K atom occupying an Ti site in amorphous Ti42C17N41, unweighted average over sites
functional: DFT (r2SCAN)
remark: not checked against measurements; a learned potential made the glass; some hops differ from the host atom's; only 1 site gave a value; sites were chosen for an easy hop of the host's atom
activation energy of the vacancy hop relative to Ti's own (barrier difference less binding): -0.95 eV

Ru atom occupying an Ti site in amorphous TiN, unweighted average over sites
functional: DFT (r2SCAN)
remark: not checked against measurements; a learned potential made the glass; the electronic state varies in some hops; only 2 sites gave a value; sites were chosen for an easy hop of the host's atom
activation energy of the vacancy hop relative to Ti's own (barrier difference less binding): 0.24 eV